DFT results

GGA-PBEsol gives a (11-20) slab of BaCaF4 (space group R-3m) (t_film = 4.1 Å) an electron affinity of 0.99 eV.